Calculated properties

crystal  space group  method  remark  ΔE$_{mix}$ vs. P4/mmm CaMg$_2$Zn$_3$ and P4/mmm CaIn$_2$Zn$_3$ [meV/atom]
CaMgInZn$_3$  I4/mmm  PBEsol  doubtful: the cell and its end members may not have kept one structure  -10.18